First-principles data

formula; symmetry; case; theory; remark; result
(110)-oriented NiCuAl2 surface; P4/mmm; 4.1 Å film; GGA-PBE; -; specific surface energy 1.27 J/m2
tetradymite-type Sb2SeTe2; R-3m; sheet, 2 layers; RPBE+D3(BJ); doubtful; hole eff. mass (directional harmonic avg.) 0.210 m0